Crystal & Space group & Case & Method & Result & measured \\
\hline
Rb2In2(Te4O10)(TeO3)2 & P-1 & on the r2SCAN structure & B3LYP & theoretical direct band gap 4.79 eV & - \\
antifluorite rubidium oxide & - & on the r2SCAN+rVV10 structure & diffusion Monte Carlo & cohesive energy 2.54 eV/atom & cohesive energy = 2.57 eV per atom \\